Calculated properties

With PBEsol ΔSCF on r²SCAN geometries, we obtain for Ga on Al's site next to Hf on Al's site in wurtzite AlN (space group P63mc) (charge -1, atom: N with 3 Al at 1.79 to 1.95 Å and 1 Hf at 2.02 Å, 2.0 Å from the defect) (remark: such values missed their lab check) a core-level N 1s binding-energy shift (relative to the perfect crystal) of -1.95 eV. With DFT-r2SCAN, we obtain for Al diffusion along the coincidence interface of Ru(0001) with Ta-terminated WC-type TaN(0001) (matched at 16:13 surface cells, rotated by 13.9°, TaN strained by 2.2% and 2.2%) (remark: this method missed its lab check; an idealized interface) an activation energy including any defect formation (along [2-1-10]) of 3.60 eV, an activation energy including any defect formation (along [01-10]) of 3.60 eV, an activation energy in the easiest direction minus the bulk's of -1.16 eV and an activation energy in the easiest direction minus the bulk's, plus the segregation energy of -1.48 eV. With r²SCAN+rVV10, we obtain for initially bare 4H-SiC(11-20) after adsorption of 11.2 H per nm² (1.07 nm² cell) (remark: from a provisional projection) a mean ICOHP of the intact back bonds to C before the modification (surface Si bonded to 1 H of the added atoms) of -8.52 eV and a mean ICOHP of the intact back bonds to C after the modification (surface Si bonded to 1 H of the added atoms) of -7.08 eV. With DFT-PBEsol, we obtain for Ruddlesden-Popper Sr4Ti3O10 with 2 Zr for Ti in 2 formula units (lowest arrangement found, stress-free, space group P21/c, the ideal Ruddlesden-Popper cell's axes a ≤ b) (remark: the same calculation in r2SCAN+rVV10 missed its lab check; the Ruddlesden-Popper cell can't hold tilts that may lower it) a soft-mode frequency along a of 121 cm-1, a soft-mode frequency along b of 121 cm-1, a soft-mode frequency along c of 182 cm-1, a soft-mode share of the ionic permittivity along a of 0.23, a soft-mode share of the ionic permittivity along b of 0.23 and a soft-mode share of the ionic permittivity along c of 0.15. With RPBE ΔSCF on r²SCAN+rVV10 geometries, we obtain for a surface Al atom (bonded to 8 Al, and to C of the adsorbate; 0.1 Å above the adsorbate-free surface's top heavy atom; one of 2 alike) beside reacted W(CO)6 (split into C6O5W (on Al) and O (on Al)) on uncovered (111) face of aluminum (coverage 0.91 per nm²) (remark: its lab check passed, but had no case like this; other products may be lower) a core-level Al 2p3/2 binding energy (from the Fermi level, calibrated to one measured line) of 72.49 eV and a core-level Al 2p3/2 binding-energy shift (relative to the substrate's own line) of -0.15 eV. With DFT-r2SCAN, we obtain for Ir migration by the vacancy mechanism in RuSi (space group Pm-3m) (on Ru's site, paired with a vacancy of Ru) a Bader charge of Ir (at the transition state) of -1.54 e, a magnetic moment of Ir (at the transition state) of 0 μB, a relaxation volume (at the transition state) of 3.7 Å³, a shortest Ir-Si distance (at the transition state) of 2.50 Å and a shortest Ir-Ru distance (at the transition state) of 2.87 Å. Calculations on the reaction Ru(dmpd)2* → Ru(CH3C(CH)CHC(CH2)CH3)(dmpd)* + H* on Ru(0001) precovered with 1.3 dmpd per nm² (1.59 nm² cell, dmpd: 2,4-dimethylpentadienyl) with optB88-vdW//rev-vdW-DF2 (remark: the same calculation in rev-vdW-DF2 missed its lab check on clean surfaces' barriers) yield an activation barrier from the adsorbed reactant of 0.38 eV and an energy of the transition state less that on the clean surface, both relative to the gas of 0.33 eV. Calculations on an MFM capacitor at V = 0 (film: Pca21 Hf<sub>0.5</sub>Zr<sub>0.5</sub>O<sub>2</sub> (001), both electrodes: Mo (110)) (8 cation planes thick, ordered alloy, bcc Mo strained to fit the film, single domain, polarization counted from cubic fluorite, with In in place of all the outermost cations and 1/2 O removed for each outermost cation at its top interface, polarized away from the top interface) with r²SCAN+rVV10 (remark: not checked against measurements; an interface reacted) yield an out-of-plane electric field in the film (negative if it opposes the polarization) of -10.8 MV/cm. With r²SCAN+rVV10, we obtain for tetragonal (P42/nmc) HfO<sub>2</sub>:Y with Y at a cation-site fraction of 12.5% and compensating V_O at an O-site fraction of 3.12% (clamped to the polar phase's (111) plane at -2% biaxial strain, in its own lowest orientation, one quasi-random Hf28Y4O62 cell) (remark: this method missed its lab check; the tetragonal cell is distorted, and is tetragonal only on average) a mean static permittivity (at fixed strain) of 40.3, a static permittivity normal to the film (at fixed strain, with its fourfold axis at about 55° to the film's normal) of 63.0, a lowest principal static permittivity (at fixed strain) of 24.3, a middle principal static permittivity (at fixed strain) of 28.7 and a highest principal static permittivity (at fixed strain) of 68.0. Calculations on an O atom (neighbours Zn at 2.08 Å (which has 4 O), In at 2.17 Å (6 O), In at 2.18 Å (6 O), In at 2.29 Å (5 O)) in In-Ga-Zn oxide (amorphous, 5:1:3 metal atomic ratio) (defect-free, quenched sample 5, 1 eV broadening, energy scale calibrated to ZnO's measured peak) with r²SCAN with half a core hole (remark: not checked against measurements; a learned potential made the glass) yield a peak cross-section of the O K-edge absorption (1st of 4 peaks) of 1.09 Mb, a peak cross-section of the O K-edge absorption (2nd of 4 peaks) of 0.91 Mb, a peak cross-section of the O K-edge absorption (3rd of 4 peaks) of 0.69 Mb and a peak cross-section of the O K-edge absorption (4th of 4 peaks) of 0.51 Mb. With ωB97M-V/SMD//B3LYP-D4, we obtain for Ge-Si bond breaking by NH<sub>2</sub>O⁻(aq) in SiGe modeled as a GeH(OH)<sub>2</sub>-SiH<sub>3</sub> cluster (3 further explicit waters, etchant at 1 mol/L, associative path) (remark: this method missed its lab check) a Gibbs energy of the product complex relative to the separated reactants (25 °C) of -22.6 kJ/mol. Calculations on the reaction Al(N(CH3)2)(Cp)* → Al(N(CH3)2)* + (Cp)* on Al/Cu-terminated θ-CuAl2(101) with rev-vdW-DF2 (remark: this method missed its lab check) yield an activation barrier from the adsorbed reactant of 0.43 eV. With r²SCAN ΔSCF on HSE06 geometries, we obtain for an N atom (bonded to 3 Si at 1.69 to 1.94 Å; 4.3 Å from the defect's centre; 1.8 Å into the amorphous Si4O5N2 from the interface) at a Si dangling bond (backed by three Si, a model of the Pb1 centre) with added O (charge -1; 0.2 Å into the Si from the interface) in a stack of Si4O5N2 on Si(001) (remark: atoms' shifts narrowly missed their lab check; one small model of the interface) a core-level N 1s binding-energy shift (relative to the mean line inside the amorphous Si4O5N2 without the defect) of -2.12 eV. With HSE06 on r²SCAN geometries, we obtain for hexagonal SiC (4H, P6₃mc) with 3.0×10²¹ Be atoms/cm³ occupying 6.25% of the C positions (periodic array of neutral dopants, site beside 4 Si (quasi-cubic), at the undoped r2SCAN lattice, site symmetry 3m, no spin-orbit coupling) (remark: not checked against measurements; another form is close in energy, and other methods may prefer it; the valence band edge is ill-defined) a theoretical mean energy of the third-lowest minority-spin impurity band in the gap (above the valence band edge) of 1.94 eV, a theoretical bottom of the third-lowest minority-spin impurity band in the gap (above the valence band edge) of 0.94 eV, a theoretical top of the third-lowest minority-spin impurity band in the gap (above the valence band edge) of 2.72 eV, a filling of the third-lowest minority-spin impurity band in the gap of 14 %, a share on Be of the third-lowest minority-spin impurity band in the gap of 30 % and a share on Be's neighbors of the third-lowest minority-spin impurity band in the gap of 35 %. With RPBE on r²SCAN geometries, we obtain for Ir solute in rhenium (space group P6<sub>3</sub>/mmc) (remark: the same calculation in r2SCAN missed its lab check on differences between solutes) an equilibrium activation energy of diffusion by vacancies, from its most stable site of 5.35 eV. Calculations on a defect pair of a Sc dopant on a Zr site and a Nb dopant on a Zr site in m-zirconium(IV) oxide (in its lowest form at each charge) with DD-r²SCAN (remark: the pair may not be bound; not checked against measurements) yield a relaxation volume (charge -2, Fermi level at the valence band top) of 3.7 Å³ and a relaxation volume (charge -2, Fermi level at the conduction band bottom) of 3.1 Å³. With DFT-r2SCAN, we obtain for interstitial H near the interface of Al2SiO5 on GaN(0001) (5.0 Å into the amorphous Al2SiO5 from interface 1, the Ga face, (0001), of GaN against Al2SiO5, bonded to 1 O at charge +1, bonded to 1 Si at charge -1, Fermi level at the VBM of GaN, against H2 molecules) (remark: one site in one model; not checked against measurements) a formation energy (charge +1) of -2.52 eV and a formation energy (charge -1) of 2.64 eV. With DFT-r2SCAN, we obtain for a defect pair of a Zn dopant on a Ga site and a Si dopant on a Ga site in wurtzite gallium mononitride (charge 0, atom: Zn with 4 N at 2.00 to 2.10 Å, part of the defect) a Bader charge of Zn (ground state) of 1.10 e. With HISS, we obtain for a substitutional nitrogen impurity (N_O) in amorphous In-Ga-Zn-O of composition In:Ga:Zn = 2:3:1 (at an O site originally bonded to Ga at 1.98 Å, In at 2.14 Å, In at 2.20 Å, In at 2.28 Å, Fermi level at the conduction band minimum, against ½N2 and ½O2) (remark: a learned potential made the glass; not checked against measurements, and a related check on crystals missed; one site in one model) a formation energy (charge +1) of 5.14 eV. With PBEsol ΔSCF on r²SCAN+rVV10 geometries, we obtain for an O atom (bonded to O, and to N of the surface) of intact adsorbed O3 on aminated monoclinic HfO<sub>2</sub>(001) (bridging NH<sub>2</sub>: 3.8 nm⁻², bridging OH: 3.8 nm⁻²) (coverage 0.95 per nm²) (remark: not checked against measurements; the surface is metastable, as it has a lower form; at best metastable, as a reacted form is lower; a bond of the surface opens; less sure, as electrons probably drifted into a level that the hole pulls down) a core-level O 1s binding-energy shift (relative to O bonded to O in gaseous O3) of -3.26 eV. Calculations on a defect pair of O at an interstitial site and a substitutional Al dopant in diamond cubic elemental silicon (space group Fd-3m) (net spin 0 μB at charge +1 and 1 μB at charge 0) with DFT-r2SCAN (remark: one charge is never the lowest (negative U); one charge would lose its carrier to a band; one vibration describes it poorly; such values missed their lab check) yield an effective phonon energy (charge +1, along the +1/0 configuration coordinate) of 36 meV and an effective phonon energy (charge 0, along the +1/0 configuration coordinate) of 23 meV. Calculations on a defect pair of a N dopant on an O site and a N dopant on an O site in hafnium zirconate (space group Pc) (polar orthorhombic phase, Hf and Zr in alternate (001) planes, charge +3, spin 1/2, on the O site with 2 Hf and 1 Zr at a mean 2.11 Å and the O site with 2 Hf and 2 Zr at a mean 2.19 Å, about C1 symmetry, nucleus: Hf with 6 O at 1.96 to 2.35 Å and 2 N at 2.21 to 2.70 Å, 2.7 Å from the atom with the most spin) with DFT-HSE06 yield a net spin on the atom (in its Voronoi cell) of 0.031 electrons, a net s spin on the atom (in its PAW sphere) of 0.002 electrons, a net p spin on the atom (in its PAW sphere) of 0.004 electrons and a net d spin on the atom (in its PAW sphere) of 0.025 electrons. Calculations on the elementary step WOI<sub>3</sub>* + * → WI<sub>3</sub>* + O* on W(110) with rev-vdW-DF2 (remark: this method puts whole depositions too far uphill; a bond is so stretched that an adsorbate may be little more than its pieces) yield a reaction energy (each species adsorbed separately) of -0.73 eV. With r²SCAN+rVV10, we obtain for the reaction H2 → H* + H* (dissociative adsorption) on β-Ga<sub>2</sub>O<sub>3</sub>(010) without adsorbates (1.37 nm² cell) (remark: not checked against measurements) an adsorption energy before reaction (negative if bound) of -0.26 eV and a reaction energy (from the separated reactants to the product, at the best site found) of -1.58 eV.